{"compound": "CuGaTeS", "space_group": "Cc", "method": "r2SCAN + spin-orbit coupling", "remark": "The undoped crystal's own electrons and holes change the coefficient by 10 μV/K or more up to 10¹⁸ per cm³ at 900 K, and the second set's often at heavier doping and lower temperature too. Those values hang on the gap, and on giving electrons and holes the same relaxation time. r2SCAN usually makes a gap too narrow. HSE06 gives these bands a gap of 1.55 eV", "undoped conductivity over relaxation time (best conducting, 600 K) [×10¹⁸ per Ω m s]": 0.00057, "undoped conductivity over relaxation time (best conducting, 900 K) [×10¹⁸ per Ω m s]": 0.021, "undoped conductivity over relaxation time (second, 600 K) [×10¹⁸ per Ω m s]": 0.00053, "undoped conductivity over relaxation time (second, 900 K) [×10¹⁸ per Ω m s]": 0.018, "undoped conductivity over relaxation time (third, 600 K) [×10¹⁸ per Ω m s]": 0.00049, "undoped conductivity over relaxation time (third, 900 K) [×10¹⁸ per Ω m s]": 0.018}